Computed values

W2CSi (space group P-6m2, no. 187)
functional: DFT (r2SCAN)
formation enthalpy: 0.0 eV/atom

TiVMnFe (space group P4mm)
functional: SevenNet-l3i5 (machine-learned potential)
formation enthalpy: -0.4 eV/atom

Sn2CGe (space group P3m1, no. 156)
functional: DFT (LDA)
formation enthalpy: 0.7 eV/atom

Cs2BrCl (space group Fm-3m)
functional: PET-OMAD-S (machine-learned potential)
formation enthalpy: -1.9 eV/atom

MgSn5O6 (space group Pmm2), sheet, 1 layer
functional: MACE-MPA-0+D3(BJ) (machine-learned potential)
formation enthalpy: -1.5 eV/atom

NiCoAl (space group F-43m)
functional: DFT (LDA)
remark: doubtful: it includes the strain energy of another functional's geometry
formation enthalpy: 0.1 eV/atom

Co2GeSi (space group P21)
functional: DFT (LDA)
formation enthalpy: -0.5 eV/atom

MgZn2Se3 (space group Imm2, no. 44)
functional: MACE-MPA-0 (machine-learned potential)
formation enthalpy: -0.9 eV/atom

ScSbSe2Te (space group R3m), sheet, 1 layer
functional: PBE+D3(BJ)
formation enthalpy: -0.8 eV/atom

CaCu2Pt3 (space group Cmmm)
functional: revPBE
formation enthalpy: -0.5 eV/atom

BaBi2O4, sheet
functional: DFT-PBE
formation enthalpy: -1.7 eV/atom

ordered W0.6Mo0.4Si2 (space group Fmmm, no. 69)
functional: MACE-MPA-0 (machine-learned potential)
formation enthalpy: -0.4 eV/atom

In3PAsSb (space group Cm, no. 8)
functional: DFT-PBEsol
formation enthalpy: -0.1 eV/atom

Na3SbS4 (space group I-43m, no. 217)
functional: DFT-PBE
formation enthalpy: -0.8 eV/atom

LaAlFe2O6 (space group R32, no. 155)
functional: WC
remark: doubtful: it includes the strain energy of another functional's geometry
formation enthalpy: -2.1 eV/atom

scheelite-type HfGeO4
functional: SevenNet-l3i5+D3(BJ) (machine-learned potential)
formation enthalpy: -2.7 eV/atom